At the transition-state theory on r²SCAN+rVV10 level, P_1 on clean ZrN(100) (remark: this method missed its lab check on barriers; the program warned about an electronic state) shows an adatom hop rate per path along the easy diffusion direction at 25 °C of 3.4e-10 s⁻¹, an adatom hop rate per path along the easy diffusion direction at 100 °C of 1e-05 s⁻¹, an adatom hop rate per path along the easy diffusion direction at 250 °C of 1.4 s⁻¹ and an adatom hop rate per path along the easy diffusion direction at 400 °C of 980 s⁻¹.